First-principles data

GFN1-xTB (tight binding) gives Si3C (R3m) (under 15 GPa) (remark: doubtful: it relaxed to a cell whose proportions differ from the given one's by over 8%) a near-Fermi-level density of states (DOS, window half-width ≈ 0.2 eV) of 0.184 states/eV per atom and an average band velocity magnitude at EF of 4.652 10⁵ m/s.

LDA predicts that WTiO5 (Amm2) (under biaxial strain of -0.75% in the (100) plane) has a near-Fermi-level density of states (DOS, window half-width ≈ 0.2 eV) of 0.095 states/eV per atom, an energy relative to the unstrained structure of 2.486 meV per atom and a mean in-plane normal stress in the tension-positive convention of -4.250 GPa.